{"compound": "cubic TiFeCo4", "space_group": "F-43m", "method": "DFT (LDA)", "D(E) averaged from about 0.2 eV below to about 0.2 eV above E_F [states/eV per atom]": 1.253, "degree of spin polarisation around E_F [%]": -51.27, "largest on-site spin moment [μ_B]": 2.640}
{"compound": "Hf2MoGe2", "space_group": "P4/mbm", "method": "r2SCAN+SOC", "D(E) averaged from about 0.2 eV below to about 0.2 eV above E_F [states/eV per atom]": 0.255}
{"compound": "tetragonal CaCrRh2", "space_group": "P4/mmm", "method": "DFT (LDA)", "D(E) averaged from about 0.2 eV below to about 0.2 eV above E_F [states/eV per atom]": 0.924, "Fermi-surface average of v_F [10⁵ m/s]": 2.867, "degree of spin polarisation around E_F [%]": 9.88, "largest on-site spin moment [μ_B]": 1.422, "magnetocrystalline anisotropy energy E_MCA (positive favors an easy axis) [meV/atom]": 0.017, "magnetocrystalline anisotropy energy density (positive for an easy axis) [MJ/m³]": 0.176}
{"compound": "AlB2-type NbB2", "space_group": "P6/mmm", "method": "mBEEF", "D(E) averaged from about 0.2 eV below to about 0.2 eV above E_F [states/eV per atom]": 0.340, "Fermi-surface average of v_F [10⁵ m/s]": 8.427}
{"compound": "tetragonal Hf2Ir2CoNiAl2", "space_group": "P-4m2", "system": "-1% uniaxial strain along [100]", "method": "DFT-r2SCAN", "D(E) averaged from about 0.2 eV below to about 0.2 eV above E_F [states/eV per atom]": 0.409, "degree of spin polarisation around E_F [%]": 32.98, "largest on-site spin moment [μ_B]": 1.407, "E_strained − E_unstrained [meV/atom]": 0.840, "axial stress under uniaxial loading (tensile positive) [GPa]": -2.071}
{"compound": "cubic V3Ni", "space_group": "Pm-3n", "system": "-3% uniaxial strain along [111]", "method": "DFT-PBEsol", "D(E) averaged from about 0.2 eV below to about 0.2 eV above E_F [states/eV per atom]": 1.440, "E_strained − E_unstrained [meV/atom]": 7.870, "axial stress under uniaxial loading (tensile positive) [GPa]": -6.814}
{"compound": "InAuAs2", "space_group": "C2/m", "method": "DFT-r2SCAN", "D(E) averaged from about 0.2 eV below to about 0.2 eV above E_F [states/eV per atom]": 0.226, "Fermi-surface average of v_F [10⁵ m/s]": 9.135}
{"compound": "tetragonal BaMgAg", "space_group": "P4/nmm", "method": "mBEEF", "D(E) averaged from about 0.2 eV below to about 0.2 eV above E_F [states/eV per atom]": 0.794}
{"compound": "AlGaTe2", "space_group": "P4/nmm", "system": "-1% biaxial strain in the (001) plane", "method": "AM05", "remark": "doubtful: the k-mesh, or the interpolation on it, may be too coarse", "D(E) averaged from about 0.2 eV below to about 0.2 eV above E_F [states/eV per atom]": 0.429}
{"compound": "tetragonal Re6IrCo", "space_group": "P4/mmm", "system": "on the lattice of Mn6IrCo", "method": "DFT-PBEsol", "D(E) averaged from about 0.2 eV below to about 0.2 eV above E_F [states/eV per atom]": 0.609}
{"compound": "tetragonal Ti5WFe4", "space_group": "P4/mmm", "system": "at 4 GPa", "method": "optB86b-vdW", "D(E) averaged from about 0.2 eV below to about 0.2 eV above E_F [states/eV per atom]": 0.477}
{"compound": "cubic Rb3ReH6", "space_group": "Fm-3m", "method": "r2SCAN+SOC", "D(E) averaged from about 0.2 eV below to about 0.2 eV above E_F [states/eV per atom]": 0.317, "largest on-site spin moment [μ_B]": 1.815, "maximum absolute local orbital moment [μ_B]": 0.554}
{"compound": "rhombohedral MgNb2C", "space_group": "R3m", "method": "rev-vdW-DF2", "D(E) averaged from about 0.2 eV below to about 0.2 eV above E_F [states/eV per atom]": 0.564, "Fermi-surface average of v_F [10⁵ m/s]": 2.530}
{"compound": "rhombohedral VHfCN", "space_group": "R3m", "system": "+0.75% uniaxial strain along [1-100]", "method": "rev-vdW-DF2", "D(E) averaged from about 0.2 eV below to about 0.2 eV above E_F [states/eV per atom]": 0.460, "Fermi-surface average of v_F [10⁵ m/s]": 3.905}
{"compound": "tetragonal V7Cu", "space_group": "I4/mmm", "method": "DFT-PBEsol", "D(E) averaged from about 0.2 eV below to about 0.2 eV above E_F [states/eV per atom]": 1.179}
{"compound": "tetragonal ordered PtGe0.5Si0.5", "space_group": "P4/nmm", "method": "DFT-PBEsol", "D(E) averaged from about 0.2 eV below to about 0.2 eV above E_F [states/eV per atom]": 0.178}
{"compound": "tetragonal MgSc2SnO", "space_group": "P4/mmm", "method": "TPSS", "D(E) averaged from about 0.2 eV below to about 0.2 eV above E_F [states/eV per atom]": 0.634}
{"compound": "Sc2TeS", "space_group": "P4/mmm", "system": "on the lattice of Sc2TeSe", "method": "r2SCAN-L", "D(E) averaged from about 0.2 eV below to about 0.2 eV above E_F [states/eV per atom]": 0.785, "Fermi-surface average of v_F [10⁵ m/s]": 4.901}
{"compound": "tetragonal FeRh2In3", "space_group": "P4/mmm", "method": "optB86b-vdW", "remark": "not the ground state", "D(E) averaged from about 0.2 eV below to about 0.2 eV above E_F [states/eV per atom]": 0.704, "degree of spin polarisation around E_F [%]": -40.90, "largest on-site spin moment [μ_B]": 2.193}
{"compound": "tetragonal BaCeCo2O6", "space_group": "P4/mmm", "method": "rev-vdW-DF2", "D(E) averaged from about 0.2 eV below to about 0.2 eV above E_F [states/eV per atom]": 0.863, "degree of spin polarisation around E_F [%]": -58.47}
{"compound": "monoclinic Fe6Ga2Al", "space_group": "C2/m", "method": "HSEsol", "D(E) averaged from about 0.2 eV below to about 0.2 eV above E_F [states/eV per atom]": 0.229, "degree of spin polarisation around E_F [%]": -17.75, "largest on-site spin moment [μ_B]": 2.910}
{"compound": "orthorhombic AuNi4", "space_group": "Immm", "method": "DFT-r2SCAN", "D(E) averaged from about 0.2 eV below to about 0.2 eV above E_F [states/eV per atom]": 1.217, "degree of spin polarisation around E_F [%]": -73.88, "largest on-site spin moment [μ_B]": 0.769}
{"compound": "tetragonal WCoNi2Ge2", "space_group": "P4mm", "method": "optPBE-vdW", "D(E) averaged from about 0.2 eV below to about 0.2 eV above E_F [states/eV per atom]": 1.091, "degree of spin polarisation around E_F [%]": -27.49, "largest on-site spin moment [μ_B]": 0.745}
{"compound": "tetragonal LaNd2SnO", "space_group": "P4/mmm", "method": "PBEsol+SOC", "remark": "doubtful: the cells may be in different spin or electronic states, so their differences needn't come from the stated change", "D(E) averaged from about 0.2 eV below to about 0.2 eV above E_F [states/eV per atom]": 3.080, "largest on-site spin moment [μ_B]": 3.234, "maximum absolute local orbital moment [μ_B]": 2.384}